Calculated properties

r2SCAN gives a nanosheet of BiSbSe$_{3}$ a conduction band minimum below the vacuum level of 4.91 eV. PBE gives ZrTiO4 [P21212] (-1.5% biaxial strain in the (010) plane) a strain energy E$_{s}$ of 5.532 meV/atom and a mean in-plane stress (negative in compression) of -4.916 GPa. r2SCAN gives H$_{2}$Mg [No. 62] a total energy with respect to the rutile-type structure of 95.12 meV/atom. PBE gives a sheet of In2SeS (remark: doubtful) a conduction band minimum below the vacuum level of 4.77 eV.